- BaCa2MgNi intermetallic (P4/mmm): r2SCAN permittivity at 633 nm (ε1) -4.4, permittivity at 633 nm (ε2) 13
- ordered Hf0.5Ti0.5N (I41/amd): r2SCAN permittivity at 633 nm (ε1) -9.6, permittivity at 633 nm (ε2) 2.1
- L21 Ag2InTm: r2SCAN permittivity at 633 nm (ε1) -0.83, permittivity at 633 nm (ε2) 24
- Ti4GaSbN2 (P-6m2): r2SCAN permittivity at 633 nm (ε1) -0.18, permittivity at 633 nm (ε2) 21
- Mg4ZnSn (R-3m): r2SCAN permittivity at 633 nm (ε1) 6.8, permittivity at 633 nm (ε2) 5.7
- BaMg9Ag3 intermetallic (C2/m): r2SCAN permittivity at 633 nm (ε1) -17, permittivity at 633 nm (ε2) 15
- LiPd2Al4 intermetallic (R-3m): r2SCAN permittivity at 633 nm (ε1) -9.0, permittivity at 633 nm (ε2) 2.6
- calcium nickel copper germanide (CaNiCuGe2) (I-4m2): r2SCAN permittivity at 633 nm (ε1) -1.1, permittivity at 633 nm (ε2) 5.8
- Ti6NbMo2 intermetallic (P-3m1): r2SCAN permittivity at 633 nm (ε1) -5.6, permittivity at 633 nm (ε2) 23
- Sr4Nb3O10 (I4/mmm): r2SCAN permittivity at 633 nm (ε1) -0.53, permittivity at 633 nm (ε2) 0.25
- TiSn2 intermetallic (Fddd): r2SCAN permittivity at 633 nm (ε1) 0.61, permittivity at 633 nm (ε2) 20
- lanthanum platinum germanide (LaPt3Ge) (I4mm): r2SCAN permittivity at 633 nm (ε1) 3.9, permittivity at 633 nm (ε2) 18
- CaYPdZn intermetallic (Amm2): r2SCAN permittivity at 633 nm (ε1) -10, permittivity at 633 nm (ε2) 11
- Ag3Zn intermetallic (I4/mmm): r2SCAN permittivity at 633 nm (ε1) -18, permittivity at 633 nm (ε2) 2.0
- La4S7 (I-42m): r2SCAN permittivity at 633 nm (ε1) 4.5, permittivity at 633 nm (ε2) 0.68
- ZnGa3Al4 intermetallic (Pmna): r2SCAN permittivity at 633 nm (ε1) -60, permittivity at 633 nm (ε2) 23
- cobalt nickel silicide (CoNi3Si8) (Pm-3m): r2SCAN permittivity at 633 nm (ε1) 10, permittivity at 633 nm (ε2) 8.8
- La4Au9Al13 intermetallic (P-6m2): r2SCAN permittivity at 633 nm (ε1) -1.5, permittivity at 633 nm (ε2) 16
- AsLaOTi (P4/nmm): r2SCAN permittivity at 633 nm (ε1) 5.8, permittivity at 633 nm (ε2) 3.0
- AgAu7In2Sn2 intermetallic (I4/mmm): r2SCAN permittivity at 633 nm (ε1) -25, permittivity at 633 nm (ε2) 15
- B2CoIrN2Y2 (P-4m2): r2SCAN permittivity at 633 nm (ε1) 2.7, permittivity at 633 nm (ε2) 10
- titanium tin nitride (Ti2SnN) (R3m): r2SCAN permittivity at 633 nm (ε1) 4.3, permittivity at 633 nm (ε2) 18
- yttrium palladium telluride (Y2PdTe) (R-3m): r2SCAN+rVV10 permittivity at 633 nm (ε1) 1.9, permittivity at 633 nm (ε2) 4.1
- cobalt gallium germanide (Co3Ga2Ge2) (Immm): r2SCAN permittivity at 633 nm (ε1) 2.5, permittivity at 633 nm (ε2) 16
- Ag9InGa2 (P4/mmm): r2SCAN permittivity at 633 nm (ε1) -22, permittivity at 633 nm (ε2) 6.2
- Au4AlSn5 intermetallic (C2/m): r2SCAN permittivity at 633 nm (ε1) -16, permittivity at 633 nm (ε2) 23
- TaMoRhPt (Pmmm): r2SCAN permittivity at 633 nm (ε1) 7.8, permittivity at 633 nm (ε2) 35
- NiCu4Zn15 (P4/mmm): r2SCAN permittivity at 633 nm (ε1) -20, permittivity at 633 nm (ε2) 21
- AsBa2GePt6 (R-3m): r2SCAN permittivity at 633 nm (ε1) 3.6, permittivity at 633 nm (ε2) 17
- Ca2Pd3Bi intermetallic (R-3m): r2SCAN permittivity at 633 nm (ε1) -8.3, permittivity at 633 nm (ε2) 13
- Sc2HfRh3 intermetallic (P4/mmm): r2SCAN permittivity at 633 nm (ε1) -3.5, permittivity at 633 nm (ε2) 10
- V2CoGa intermetallic (P4/mmm): r2SCAN permittivity at 633 nm (ε1) 0.47, permittivity at 633 nm (ε2) 26